crystal  symmetry  system  method  remark  result
F_S in free-standing monolayer 2H-WS₂ under 4% biaxial tensile strain  -  -  rev-vdW-DF2  not checked against measurements  formation energy in the neutral charge state with gas-phase F₂ and α-S as references 0.04 eV
zinc-blende AlAs  F-43m, cubic  (Be_Al–Be_Al) defect complex, ground-state configuration in each charge state  HSEsol  not checked against measurements  transition level ε(0/−) measured from the VBM 0.28 eV; dε(0/-1)/dP, referenced to the VBM -49 meV/GPa; rate of change with pressure of EC − ET for the (0/-1) level 29 meV/GPa
a-InZnO (In:Zn = 2:1)  -  O atom (bonded to 3 In and 1 Zn; 3.50 Å from the defect) at an O vacancy holding one H (charge +1; as H on metal; the missing O was bonded to 4 In; nearest metals In at 2.1 Å, In at 2.2 Å, In at 2.4 Å, In at 2.8 Å and Zn at 3.7 Å)  LAK on r2SCAN geometries  such values missed their lab check; a learned potential made the glass; the structure isn't a minimum in HSE06; the sign means little, as η is near 1  ¹⁷O quadrupolar coupling constant C_Q 1.63 MHz
aqueous conversion of [Ce(C6H4NO2)(H2O)7]²⁺ (capped square antiprismatic, doublet, ligand bound by 1 carboxyl O and 1 ring N) to [Ce(C6H4NO2)(H2O)5]²⁺ (pentagonal bipyramidal, doublet, ligand bound by 1 carboxyl O and 1 ring N)  -  balanced by liquid water; ligand, in any protonation state: picolinate  ωB97M-V/SMD//B3LYP-D4 with no outer waters  not checked against measurements  standard Gibbs energy change at 25 °C 8.2 kJ/mol
formation of VCl₃ and SiCl₄ from VCl₄ and SiCl₃ via gas-phase abstraction  -  -  PBE0-D3(BJ)//ωB97X-D3(BJ)  the same calculation in ωB97M-V missed its lab check on transition metals' reaction enthalpies  ΔH_rxn at 298 K -158.2 kJ/mol
α-cristobalite SiO2(101) with 4.9 single silanols per nm²  -  band of the O-H stretch of OH bonded to Si (one mode per cell) at the reacting site after the step O-SiMe3* + MoO2Cl2 → O-MoO2Cl* + SiMe3Cl (earlier: SiMe3(NMe2) binds at O-H and loses NMe2 as HNMe2), 1.6 nm² cell  r2SCAN+rVV10  not checked against measurements; the product may have lower forms  IR intensity per cell with the field normal to the surface 42 km/mol
vacancy of Sn beside an adatom of H in free-standing monolayer 1T-SnS2  -  -  dielectric-dependent range-separated hybrid r2SCAN  the defect holds the carrier little better than the perfect sheet does; the same atoms are lower as another defect; such values missed their lab check  transition level ε(2+/+) measured from the VBM 0.08 eV; transition level ε(2+/+) measured down from the CBM 3.50 eV; (+2/+1) charge transition level relative to the vacuum level -7.95 eV
bare monoclinic HfO2(001)  -  etch step *HfF2 + HF(g) → *HfF2-F + H (on 1 O), where F is shared with Hf (HF splitting its H-F bond; once the site has reacted with 2 HF), 1.06 nm² cell  rev-vdW-DF2//r2SCAN+rVV10  not checked against measurements; the product is barely a minimum; the surface is metastable, as it has a lower form  reaction energy from the separated reactants to the product -0.20 eV